| Compound | System | Method | Remark | Formation energy (charge -1) [eV] |
|---|---|---|---|---|
| interstitial hydrogen near the interface between amorphous HfO2 and monolayer WSe2 | 0.3 Å into the monolayer WSe2 from interface 2, bonded to 1 O at charge +1, bonded to 1 Se at charge -1, Fermi level at the VBM of monolayer WSe2, against H2 molecules | HISS | one site in one model; not checked against measurements | 3.29 |